β-ZrF4(-111) slab, ligand transfer F* + SnCl4 → Cl* + SnFCl3, which hands Cl to a top Zr atom (originally bonded to 6 F), surface unit cell of 1.80 nm² by r²SCAN+rVV10 → product-state length of the new Cl-Zr bond 2.33 Å